First-principles data

- tetragonal scandium titanium phosphide (ScTi3P2) in I4mm, no. 107: DFT-PBEsol bulk modulus 140 GPa
- trigonal magnesium copper zinc phosphide (Mg3Cu2Zn2P4) in P-3m1, no. 164: DFT-r2SCAN volume 16.2 Å³/atom
- trigonal PtCs2TeO6 in P-3m1, no. 164: DFT-HSE06 formation energy -1.20 eV/atom
- monoclinic ordered Hf0.5Zr0.5I2Cl in C2, no. 5, -2% biaxial strain in the (001) plane: rev-vdW-DF2 (remark: doubtful) density of states within about 0.2 eV of the Fermi level 0.517 states/eV per atom